DFT results

| Crystal | System | Theory | Remark | Result |
|---|---|---|---|---|
| hcp Ti(0001) / C11b MoSi2(110) junction | stack order bottom → top, 7:3 coincidence-lattice match, strained by at most 0.5%, twist angle 19° between consecutive crystals' close-packed rows | DFT (PBEsol) | the same calculation in r2SCAN missed its lab check; an idealized interface | W<sub>ad</sub> of the Ti/MoSi<sub>2</sub> interface with Ti below 4.31 J/m^2 |
| coincidence interface of RuAl(110) with Ti-terminated TiN(111) | 13:21 surface unit cells, twist angle 11.3°, in-plane strain in TiN of 1.7% and -1.2% | DFT (PBEsol) | the same calculation in r2SCAN missed its lab check; an idealized interface | thermodynamic work of adhesion 4.80 J/m^2 |
| C11b WSi2(110) / one sheet of graphene / C11b WSi2(110) junction | from the bottom layer upward, supercells of 4:13:4 surface cells, maximum applied strain 1.2%, layer-to-layer rotations of 16° then 16° in the close-packed rows, zigzag rows for the sheet | rev-vdW-DF2 | the same calculation in r2SCAN missed its lab check; an idealized interface; a lower structure may exist | work of adhesion (between the graphene and the upper WSi2) 0.45 J/m² |
| contact between (111)-oriented fcc Al and (010)-oriented MnP-type NiSi | stack order bottom → top, 4:1 coincidence-lattice match, strained by at most 2.2%, twist angle 14° between consecutive crystals' close-packed rows | RPBE | the same calculation in r2SCAN missed its lab check; an idealized interface | W<sub>ad</sub> of the Al/NiSi interface with Al below 2.10 J/m^2 |
| Ir(fcc)/Nb(bcc, 4 ML)/Ir(fcc) stack in the (111)/(110)/(111) orientation | lowest layer named first, shared in-plane supercell holding 6:5:6 surface cells, peak strain 0.8%, angle between close-packed rows across the lower interface 19°, across the upper 19°, metal on both sides oriented alike | DFT (PBEsol) | the same calculation in r2SCAN missed its lab check; an idealized interface | work of adhesion W<sub>ad</sub> at the Nb/upper Ir interface 5.43 J/m^2 |
| C11b MoSi2(110) / 4 atomic planes of hcp Ru(0001) / C11b MoSi2(110) junction | listed bottom to top, 1:3:1 surface-cell match, strain ≤ 2.4%, close-packed rows parallel | RPBE | the same calculation in r2SCAN missed its lab check; an idealized interface | ideal work of adhesion between the ruthenium layer and the MoSi<sub>2</sub> above it 3.91 J/m^2 |
| bcc W(110) / 4 atomic planes of bcc Ta(110) / fcc Cu(111) junction | written from the bottom layer up, lattice-matched with 7:7:9 surface cells, strains up to 3.8%, close-packed rows misoriented by 0° at the lower interface and 6° at the upper | r2SCAN meta-GGA | this method missed its lab check; an idealized interface | work of adhesion (between the lower W and the Ta) 6.39 J/m²; work of adhesion W<sub>ad</sub> at the Ta/upper Cu interface 3.63 J/m^2 |
| the fcc Cu(001) / fcc Rh(001) junction | listed from the bottom up, coherent, strained by up to 3.1%, close-packed rows parallel | DFT (PBEsol) | the same calculation in r2SCAN missed its lab check; an idealized interface | W<sub>ad</sub> of the Cu/Rh interface with Cu below 4.47 J/m^2 |